* amorphous HfO2 with 6.7 OH per nm², then modified (OH replaced by F: 6.7 per nm²), recoil ejection of HfF from the surface, kick along the outward normal to the group HfF as a whole, which has 2 Hf-O and 3 Hf-F bonds to the surface and whose Hf lies 1.90 Å below the highest atom, 1.19 nm² cell at 0 K: r2SCAN molecular dynamics (remark: not checked against measurements; a learned potential made the glass) estimated asymptotic outward kinetic energy of HfF₃O for an initial recoil energy of 16.91 eV 0.30 eV, estimated asymptotic outward kinetic energy of HfF₃O for an initial recoil energy of 21.97 eV 3.62 eV, estimated asymptotic outward kinetic energy of HfF₃O for an initial recoil energy of 28.35 eV 7.60 eV